With r2SCAN, we obtain for IrNaK2F6 [#87] a shortest Ir–F bond length of 2.01 Å, a shortest Na–F bond length of 2.20 Å and a shortest K–F bond length of 2.75 Å. With r2SCAN, we obtain for Cr8V [#139] a shortest Cr–Cr distance of 2.55 Å and a shortest V–Cr bond length of 2.57 Å. With r²SCAN+U+rVV10, we obtain for VCdK2Cl6 [#225] a shortest V–Cl bond length of 2.47 Å, a shortest Cd–Cl bond length of 2.58 Å and a shortest K–Cl bond length of 3.57 Å. Calculations on Au2BaSi [#122] with r2SCAN yield a shortest Au–Si bond length of 2.43 Å and a shortest Ba–Au bond length of 3.38 Å. Calculations on K3HoBi2Se6 [C2/m] with r²SCAN+rVV10 yield a shortest Ho–Se bond length of 2.87 Å, a shortest Bi–Se bond length of 2.95 Å and a shortest K–Se bond length of 3.26 Å. With r²SCAN+rVV10, we obtain for C5H4N2O5Pb [#14] a shortest Pb–O bond length of 2.44 Å. With r2SCAN, we obtain for B19 CdAu a shortest Au–Cd bond length of 2.91 Å. With r2SCAN, we obtain for Ti4Rh3Pt2 [C2/m] a shortest Ti–Rh bond length of 2.48 Å and a shortest Ti–Pt bond length of 2.65 Å.